{"formula": "AgBa2CuLa2O8", "sg": "Amm2, #38", "xc": "mBEEF", "remark": "doubtful: it includes the strain energy of another functional's geometry", "energy of mixing from BaLaCuO4 and BaLaAgO4 in the I4mm structure [meV/atom]": -6.826}